DFT results

wurtzite GaN with 33.3% Gd on the cation sublattice, zero stress, one Ga32Gd16N48 SQS supercell, coherent switching path through the planar layered-hexagonal structure / LDA / switched charge density along c divided by two (Ps) 109.3 μC/cm2
chlorine-terminated (100) surface of Si0.5Ge0.5 in the 2×1 reconstruction, each dimer atom singly capped, following adsorption of 3.3 oxygen atoms per square nanometer, reaction 1/2 O2(g) → O(surface), surface unit cell of 1.23 nm² / HSE06//r²SCAN+rVV10 (remark: r2SCAN+rVV10 missed its lab check on metals; a rebuilt layer, which a real surface needn't reach; one random arrangement of the alloy) / ΔEr averaged over coverage from 0 to this value -3.62 eV / average reaction energy from 1.6 per nm² to this coverage -3.74 eV
gas-phase dissociative electron attachment e⁻ + SnMe2(CF3) → SnMe2⁻ + CF3 / B2GP-PLYP-D3(BJ)//ωB97X-D3(BJ) (remark: not checked against measurements) / thermochemical reaction threshold ΔE(0 K) 0.93 eV
bulk Co [P63/mmc], etch reaction Co(s) + 2 HCl(g) + 2 CO(g) → CoCl2(CO)2(g) + H2(g) / RPBE//r²SCAN+rVV10 (remark: only r2SCAN+rVV10 has a lab check's verdict; another spin state is close in energy) / overall ΔE per removed atom -0.75 eV
pristine W(110), reaction ZrCp(NMe2)3 → C11H22N3Zr* + H* (by C-H scission; ZrCp(NMe2)3 = (cyclopentadienyl)tris(dimethylamido)zirconium), 1.13 nm² surface unit cell, gas-phase pressure of 10 Pa / transition-state theory on rev-vdW-DF2//r²SCAN+rVV10 (remark: this method missed its lab check on sticking probabilities; assumes that the H is carried off; crowded by its periodic images; the adsorbed molecule has a nearly broken bond) / log10 of the site-normalised net rate (s⁻¹) at 150 °C, parallel reactions not considered 2.5 / log10 of the site-normalised net rate (s⁻¹) at 250 °C, parallel reactions not considered 3.8 / log10 of the site-normalised net rate (s⁻¹) at 350 °C, parallel reactions not considered 4.1 / log10 of the site-normalised net rate (s⁻¹) at 450 °C, parallel reactions not considered 4.1
HCl/Si(100) at a coverage of 0.8 HCl per nm² (starting from the clean p(2×2) buckled-dimer surface), recoil ejection of Cl from the surface, outermost Cl atom with 1 Cl-Si bond to the surface, recoil along the outward surface normal, 1.18 nm² cell, 0 K / r²SCAN+rVV10 on r²SCAN geometries (remark: the same calculation in r2SCAN missed its lab check on differences between elements' cohesive energies) / neutral Cl removal energy at frozen geometry 4.20 eV
regular Al-O bond near the interface of Al2O3 on Ga-terminated GaAs(001), 1.2 Å into the amorphous Al2O3 from interface 1, the upper cation-terminated (001) face of GaAs against Al2O3, total charge 0, reaction: Al-O + HF → Al-F + H-O / r²SCAN+rVV10 (remark: one path at one site in one model; the bonds that change differ from those named; may include a change elsewhere in the stack; the start is hardly a minimum; not checked against measurements) / forward reaction barrier 0.02 eV / ΔE_rxn -1.53 eV
amorphous In-Ga-Zn oxide (In:Ga:Zn = 1:1:2), Zn atom (neighbours O at 1.84, 1.85 and 2.06 Å; nearest metal In at 2.81 Å; 1.91 Å from the defect) at an O vacancy (charge +1; the missing O was bonded to 3 In and 1 Zn; nearest metals Zn at 1.9 Å, In at 2.1 Å, In at 2.4 Å, In at 2.7 Å and Zn at 3.6 Å) / HSE06 on r²SCAN geometries (remark: a learned potential made the glass; it may ionize in a larger cell; this form is never the stable one in HSE06) / spin-up minus spin-down s-electron count in the atomic PAW sphere 0.009 electrons / p-projected spin density integrated over the atomic PAW sphere 0.021 electrons / d component of the site-projected spin magnetisation (PAW sphere) 0.023 electrons
anatase TiO2 (001), hydroxylated with 4.7 terminal OH per nm², at a HCl coverage of 3.1 per nm², surface unit cell of 1.28 nm² / r²SCAN+rVV10 / ⟨q_Bader⟩, added Cl, CN_Ti = 1 -0.68 e / average Cl–Ti distance for added Cl with 1 bonded Ti neighbours 2.449 Å
CH3CCHCCH2 on the Si-terminated PtSi(011) surface (axes b < a < c) / rev-vdW-DF2 / shortest adsorbate-to-substrate C–Si bond distance 1.88 Å / largest C-C bond length inside the adsorbate 1.51 Å
α-cristobalite SiO2(101) with 4.9 single silanols per nm², reaction O-InMe2* + H2O → O-InMe(OH)* + CH4 (co-reactant's ligand exchange; following O-H* + InMe3 → O-InMe2* + CH4; the grafted In is bonded to one O and one OH of the surface), 1.63 nm² cell / r²SCAN+rVV10 / product-state bond length of the newly formed In–O bond 2.02 Å / product-state bond length of the newly formed H–O bond 1.00 Å
gas-phase dissociative electron attachment e⁻ + TaCl2(OEt) → TaCl2 + OEt⁻ / r²SCAN-D4//ωB97X-D3(BJ) (remark: not checked against measurements; a ground state's spin is unsure) / thermochemical reaction threshold ΔE(0 K) 3.43 eV